{"compound": "amorphous InGaZnO4 of low density (4.75 g/cm³)", "system": "O atom (bonded to 1 In and 2 Ga; 3.74 Å from the defect) at interstitial H (charge -1; as H on metal; nearest metals Zn at 1.7 Å, In at 2.1 Å, Zn at 2.9 Å, In at 2.9 Å and Ga at 3.3 Å)", "method": "DFT-r2SCAN", "remark": "such values missed their lab check; a learned potential made the glass; usually not the lowest form at this charge", "¹⁷O quadrupolar coupling constant C_Q [MHz]": 5.41, "quadrupolar asymmetry": 0.46}